Computed values

Formula  Symmetry  Case  Functional  Remark  Total spin magnetic moment of the cell [μB]  Largest single-site spin moment (m_max) [μB]
KLaTi₂O₆  Cm  neutral O monovacancy (site 2 of 4), 30-atom simulation cell  vdW-DF-C09  doubtful: the moment doesn't fit the electron count, so bands are partly filled on this k-mesh  1.25  0.172
InTe  -  Sn substitutional on In in a sheet, 1 in every 18 substituted  LDA  doubtful  0.491  0.066
rhombohedral Al4C3  R-3m  neutral Al vacancy (site 1 of 2), 28-atom cell  LDA  doubtful  0.008  0.001
HfSnS₄  P3m1  Cl substitutional on S (site 1 of 4), 1 in every 16 substituted  PBE+D3(BJ)  doubtful  0.334  0.056